Calculated properties

crystal, space group, method, magnetic moment [μB per atom]
MnGaCrO5, Cc, r2SCAN+U, 0.00
Ni6Fe3Ge3O16, C2, r2SCAN, 0.57